[DFT (r2SCAN)] SrNiRhAs₂ (I4̄m2): real dielectric function ε_1(633 nm) = -0.76, imaginary dielectric function ε_2(633 nm) = 8.8
[DFT (r2SCAN)] La₃Au₂Ga₄ (C2/m): real dielectric function ε_1(633 nm) = -3.1, imaginary dielectric function ε_2(633 nm) = 23
[r2SCAN+rVV10] TiSbSe4 (C2/m): real dielectric function ε_1(633 nm) = 7.8, imaginary dielectric function ε_2(633 nm) = 7.5
[DFT (r2SCAN)] ordered ScPd₂Ga₀.₅Al₀.₅ (P3̄m1): real dielectric function ε_1(633 nm) = -1.5, imaginary dielectric function ε_2(633 nm) = 7.6
[DFT (r2SCAN)] Mg₆Sn₂N (Fm3̄m): real dielectric function ε_1(633 nm) = 5.9, imaginary dielectric function ε_2(633 nm) = 28
[DFT (r2SCAN)] Pd₂PtSi (Fmmm): real dielectric function ε_1(633 nm) = -1.7, imaginary dielectric function ε_2(633 nm) = 30
[DFT (r2SCAN)] Nb2InC (R3m): real dielectric function ε_1(633 nm) = 6.2, imaginary dielectric function ε_2(633 nm) = 18
[DFT (r2SCAN)] Rh₂Al (Pnma): real dielectric function ε_1(633 nm) = -7.9, imaginary dielectric function ε_2(633 nm) = 30
[DFT (r2SCAN)] Y₂Th (R3̄m): real dielectric function ε_1(633 nm) = -4.3, imaginary dielectric function ε_2(633 nm) = 30
[DFT (r2SCAN)] Ru₂ZnAl₃ (P4/mmm): real dielectric function ε_1(633 nm) = 2.7, imaginary dielectric function ε_2(633 nm) = 21
[DFT (r2SCAN)] SrNi2Al5 (Immm): real dielectric function ε_1(633 nm) = 0.23, imaginary dielectric function ε_2(633 nm) = 16
[DFT (r2SCAN)] Ca2Pt6Si3 (P-62m): real dielectric function ε_1(633 nm) = -0.89, imaginary dielectric function ε_2(633 nm) = 19
[DFT (r2SCAN)] Pd₂PtSb (P4/mmm): real dielectric function ε_1(633 nm) = 4.3, imaginary dielectric function ε_2(633 nm) = 41
[DFT (r2SCAN)] Ba₂MgAu₃Al₄ (P4̄m2): real dielectric function ε_1(633 nm) = -5.6, imaginary dielectric function ε_2(633 nm) = 15
[DFT (r2SCAN)] Sr₂Au₆Ge₃ (P6̄2m): real dielectric function ε_1(633 nm) = -5.1, imaginary dielectric function ε_2(633 nm) = 16
[DFT (r2SCAN)] ordered ScMgIn₀.₅Ga₀.₅ (P6̄m2): real dielectric function ε_1(633 nm) = -3.0, imaginary dielectric function ε_2(633 nm) = 15
[DFT (r2SCAN)] CaCu₂In₂ (C2/m): real dielectric function ε_1(633 nm) = -8.7, imaginary dielectric function ε_2(633 nm) = 11
[DFT (r2SCAN)] Cr₃Co₅ (Cmmm): real dielectric function ε_1(633 nm) = 1.5, imaginary dielectric function ε_2(633 nm) = 32
[DFT (r2SCAN)] CaPd6In5 (Cmmm): real dielectric function ε_1(633 nm) = -3.5, imaginary dielectric function ε_2(633 nm) = 9.0
[DFT (r2SCAN)] La₃Zn₄Ga₄ (Immm): real dielectric function ε_1(633 nm) = 3.0, imaginary dielectric function ε_2(633 nm) = 18
[DFT (r2SCAN)] RhPtAl (I4mm): real dielectric function ε_1(633 nm) = -4.8, imaginary dielectric function ε_2(633 nm) = 15
[DFT (r2SCAN)] Ti₄TaRh₃ (P4/mmm): real dielectric function ε_1(633 nm) = 1.3, imaginary dielectric function ε_2(633 nm) = 17
[DFT (r2SCAN)] ScRhZn (P6̄2m): real dielectric function ε_1(633 nm) = 0.15, imaginary dielectric function ε_2(633 nm) = 12
[DFT (r2SCAN)] silver subfluoride (Ag₂F) (P3̄m1): real dielectric function ε_1(633 nm) = 0.79, imaginary dielectric function ε_2(633 nm) = 0.30